Simulation summary

## AlB<sub>2</sub>As<sub>2</sub>P (P3m1, No. 156)
DFT-PBE results
density of states within about 0.4 eV of the Fermi level: 0.116 states/eV per atom

## Os<sub>2</sub>Hg<sub>2</sub>O<sub>7</sub> (Fd-3m, No. 227)
DFT-PBEsol results
density of states within about 0.4 eV of the Fermi level: 0.563 states/eV per atom

## Hf<sub>3</sub>Al<sub>3</sub>C<sub>5</sub> (P6<sub>3</sub>/mmc, No. 194), (0001) in-plane biaxial strain of -2%
rSCAN results
density of states within about 0.4 eV of the Fermi level: 0.074 states/eV per atom

## HfTi<sub>7</sub>Si<sub>7</sub>Ge (Pm, No. 6), at 3 GPa
WC results
density of states within about 0.4 eV of the Fermi level: 0.394 states/eV per atom

## In4SeS (P3m1)
rev-vdW-DF2 results
density of states within about 0.4 eV of the Fermi level: 0.285 states/eV per atom

## cementite-type Pd<sub>3</sub>P, +1.6% uniaxial strain parallel to [010]
revTPSS results
density of states within about 0.4 eV of the Fermi level: 0.386 states/eV per atom

## VFe<sub>6</sub>Co<sub>5</sub> (Cmmm, No. 65), sheared by +4.5% between the [100] and [010] axes
revPBE results
remark: doubtful
density of states within about 0.4 eV of the Fermi level: 0.769 states/eV per atom
spin polarisation near the Fermi level: -43.12 %
largest spin moment on one atom: 2.826 μB

## Mo<sub>2</sub>Ta<sub>2</sub>TiSe<sub>10</sub> (P3m1, No. 156)
vdW-DF-cx results
density of states within about 0.4 eV of the Fermi level: 0.495 states/eV per atom

## In2AlP3 (P-3m1)
DFT-PBE results
density of states within about 0.4 eV of the Fermi level: 0.401 states/eV per atom

## TaW<sub>2</sub>MoS<sub>8</sub> (Pmm2, No. 25)
DFT (r2SCAN) results
density of states within about 0.4 eV of the Fermi level: 0.247 states/eV per atom

## Nb2WMoSe8 (Imm2)
r²SCAN+rVV10 results
density of states within about 0.4 eV of the Fermi level: 0.402 states/eV per atom

## WFe (Cmmm, No. 65), (001) in-plane biaxial strain of -3.6%
DFT-PBEsol results
density of states within about 0.4 eV of the Fermi level: 0.788 states/eV per atom
largest spin moment on one atom: 1.905 μB
energy relative to the unstrained cell: 64.45 meV/atom
mean in-plane stress, positive in tension: -23.06 GPa

## tungsten(VI) sulfide (WS<sub>3</sub>) (P6/mmm, No. 191), at 4 GPa
DFT-PBEsol results
density of states within about 0.4 eV of the Fermi level: 0.524 states/eV per atom

## Nb4S5Se3 (P3m1), +3% biaxial strain in the (0001) plane, other dimensions held
r²SCAN+D3(BJ) results
remark: doubtful
density of states within about 0.4 eV of the Fermi level: 0.698 states/eV per atom

## W<sub>2</sub>MoReS<sub>8</sub> (P-6m2, No. 187)
PBE+D3(BJ) results
density of states within about 0.4 eV of the Fermi level: 0.256 states/eV per atom
spin polarisation near the Fermi level: 12.01 %
largest spin moment on one atom: 0.265 μB

## LaMoSb3 (Pbcm), on the lattice of LaCrSb3
DFT-PBE results
density of states within about 0.4 eV of the Fermi level: 0.627 states/eV per atom

## SrCaPt10 (P6/mmm)
DFT (r2SCAN) results
density of states within about 0.4 eV of the Fermi level: 0.639 states/eV per atom

## TiTaNbC<sub>3</sub> (P3m1, No. 156)
DFT (LDA) results
density of states within about 0.4 eV of the Fermi level: 0.321 states/eV per atom

## Y<sub>3</sub>Pd<sub>4</sub> (R-3, No. 148), at 4 GPa
DFT (LDA) results
density of states within about 0.4 eV of the Fermi level: 0.491 states/eV per atom

## Zn2SeTe (Pmmm)
revTPSS results
remark: doubtful
density of states within about 0.4 eV of the Fermi level: 0.311 states/eV per atom

## CrNbN<sub>2</sub> (P-6m2, No. 187), nonmagnetic calculation
DFT-PBEsol results
density of states within about 0.4 eV of the Fermi level: 0.630 states/eV per atom
energy relative to the ferromagnetic start: 1.05 meV per Cr atom

## Ta<sub>5</sub>Ge<sub>3</sub> (P6<sub>3</sub>/mcm, No. 193), fixed Ta<sub>5</sub>Si<sub>3</sub> cell
DFT-PBE results
remark: doubtful
density of states within about 0.4 eV of the Fermi level: 0.608 states/eV per atom

## GaB<sub>5</sub>N<sub>3</sub>P<sub>3</sub> (P3m1, No. 156)
DFT (r2SCAN) results
density of states within about 0.4 eV of the Fermi level: 0.092 states/eV per atom

## Ge<sub>3</sub>NbSe<sub>8</sub> (Pm-3m, No. 221), at 4.5 GPa
LAK results
density of states within about 0.4 eV of the Fermi level: 0.572 states/eV per atom